Simulation summary

formula & symmetry & method & volume per atom [Å^3/atom] \\
\hline
silver(III) fluoride & R-3c & r2SCANh & 14.2 \\
intermetallic CaHg2Tl & Fm-3m & r2SCAN & 25.7 \\